Simulation summary

bare (110) face of tungsten, reaction HfCp(NMe2)3 → C11H22HfN3* + H* (by C-H scission; HfCp(NMe2)3 = (cyclopentadienyl)tris(dimethylamido)hafnium) at a full inhibitor layer of acetylacetone (enol) (bound by Hacac → C5H7O2* + ½ H2; 2.7 per nm²), less one molecule per cell,, 1.48 nm² cell | r2SCAN+rVV10 (remark: not checked against measurements) | energy of the transition state with respect to the separated reactants: -1.02 eV | E_a from the adsorbed state: 1.19 eV | ΔE_TS = E_TS(with inhibitor) − E_TS(without inhibitor), best site on each surface: 2.19 eV | energy change of reaction from isolated reactants to adsorbed products: -2.13 eV
amorphous SiO2 film surface with an areal OH density of 4.1/nm², reaction [C4H9O3P]H* + HfCl4 → [C4H9O3P]HfCl3* + HCl at a full inhibitor layer of butylphosphonic acid (bound by BuPO3H2 + OH* → PC4H10O3* + H2O; 3.4 per nm²), less one molecule per cell,, 1.45 nm² cell | rev-vdW-DF2//r2SCAN+rVV10 (remark: not checked against measurements; from a constrained structure, not a true saddle; one patch of a glass that a learned potential made; the constraint may raise the top; the products lie above the transition state; the slab has a lower form) | energy of the transition state with respect to the separated reactants: -1.54 eV
β-Si3N4(0001) with a mixed termination of 6.0 NH2 nm⁻² and 6.0 NH nm⁻², etch step (*N)ZrF3 + HF(g) → *NH + ZrF4(g) (HF breaking the last Zr-N back bond; once the site has reacted with 2 HF; Zr in place of the reacting Si atom; the site also has a dative bond to *NH2), 1.50 nm² cell | RPBE//r2SCAN+rVV10 (remark: r2SCAN+rVV10 missed its lab check on barriers) | energy of the transition state with respect to the infinitely separated reactants: 0.56 eV | transition-state energy relative to the adsorbed products: 1.61 eV | largest forward energy span between any two states of the reaction profile, including desorption: 0.91 eV
bare (0001) face of ruthenium, reaction [C4H9S]* + MoO2Cl2 → Cl* + [C4H9S]MoO2Cl* at a full inhibitor layer of butanethiol (bound by BuSH → C4H9S* + ½ H2; 5.7 per nm²), less one molecule per cell,, 1.57 nm² cell | rev-vdW-DF2//r2SCAN+rVV10 (remark: not checked against measurements; from a constrained structure, not a true saddle; the top may be a constrained point on the way into the layer) | energy of the transition state with respect to the separated reactants: 0.21 eV
TiN(100) (clean surface), reaction [C4H10O3P]* + Ru(PhEt)(Et-chd) → [C4H10O3P]Ru(PhEt)* + Et-chd (Ru(PhEt)(Et-chd) = (1-ethyl-1,4-cyclohexadiene)(ethylbenzene)ruthenium) at a full inhibitor layer of butylphosphonic acid (bound by BuPO3H2 → PC4H10O3* + ½ H2; 5.6 per nm²), 1.78 nm² cell | rev-vdW-DF2//r2SCAN+rVV10 (remark: not checked against measurements; from a constrained structure, not a true saddle) | energy of the transition state with respect to the separated reactants: 8.73 eV
bare Mo(110), reaction [C4H9S]* + Mo(NtBu)2(NMe2)2 → NMe2* + [C4H9S]Mo(NtBu)2(NMe2) (Mo(NtBu)2(NMe2)2 = bis(tert-butylimido)bis(dimethylamido)molybdenum) at a full inhibitor layer of butanethiol (bound by BuSH → C4H9S* + ½ H2; 5.9 per nm²), less one molecule per cell,, 1.54 nm² cell | rev-vdW-DF2//r2SCAN+rVV10 (remark: not checked against measurements; an inhibitor lifts off the surface, over an unknown barrier; from a constrained structure, not a true saddle) | energy of the transition state with respect to the separated reactants: 5.74 eV
amorphous Al2O3 film surface with an areal OH density of 7.2/nm², reaction O-[C4H12NSi]* + HfCl4 → O-HfCl3* + [C4H12NSi]Cl at a full inhibitor layer of bis(dimethylamino)dimethylsilane (bound by SiMe2(NMe2)2 + H* → SiC4H12N* + C2H7N; 1.8 per nm²), 1.11 nm² cell | r2SCAN+rVV10 (remark: not checked against measurements; an unconfirmed saddle; one patch of a glass that a learned potential made; the slab has a lower form) | energy of the transition state with respect to the separated reactants: 0.63 eV | E_a from the adsorbed state: 2.09 eV
bare amorphous HfO2, reaction [C4H9S]* + MoO2Cl2 → Cl* + [C4H9S]MoO2Cl at a full inhibitor layer of butanethiol (bound by BuSH → C4H9S* + H*; 0.8 per nm²), 1.19 nm² cell | r2SCAN+rVV10 (remark: not checked against measurements; an unconfirmed saddle; one patch of a glass that a learned potential made) | energy of the transition state with respect to the separated reactants: -1.17 eV | E_a from the adsorbed state: 1.35 eV